DFT results

At the r2SCAN with HSE06 band edges level, Nb(Sc) in Nb3O24Sc11 (P1) (crystallographic site 1a located at 0.18, 0.36, 0.88) (remark: further charges may be stable) shows a (+2/+1) CTL below the CBM of 0.92 eV.
According to r²SCAN, WIr2Al8 (Immm) has a ηQ(W) of 0.18, a main component Vzz of the EFG tensor at Ir of 16.3 ×10²¹ V/m², a ηQ(Ir) of 0.98, an absolute value of the nuclear quadrupole coupling constant of iridium of 322 MHz and a highest zero-field quadrupole resonance frequency of the Ir nuclei of 185 MHz.
At the r2SCAN with HSE06 band edges level, Ti-site vanadium in Ca2O4Ti (Pnma) (at the defect's most favorable μ limit) shows a defect formation energy at mid-gap of -0.87 eV.
According to r2SCAN+rVV10 with HSE06 band edges, Fm-3m Al(110) on Cmcm TlI(001) (remark: this method failed a lab check: a barrier's change between two metals on one substrate) has an electron Schottky barrier of 0.49 eV.
At the r²SCAN level, Ni5IrGe2 (Pbam) shows a main component Vzz of the EFG tensor at Ir of -24.5 ×10²¹ V/m², a ηQ(Ir) of 0.31, an absolute value of the nuclear quadrupole coupling constant of iridium of 483 MHz and a highest zero-field quadrupole resonance frequency of the Ir nuclei of 245 MHz.
According to r2SCAN with HSE06 band edges, interstitial Ru in monoclinic ZrO2 (P21/c) (remark: further charges may be stable) has a (+2/+1) CTL above the VBM of 2.73 eV and a (+2/+1) CTL below the CBM of 2.48 eV.
According to r²SCAN, AgBa4Pt (P4/mmm) has a main component Vzz of the EFG tensor at Pt of -1.31 ×10²¹ V/m² and a ηQ(Pt) of 0.00.
At the r²SCAN level, Sr2Mg6Au3 (P-62m) shows a main component Vzz of the EFG tensor at Au of -8.79 ×10²¹ V/m² and a ηQ(Au) of 0.38.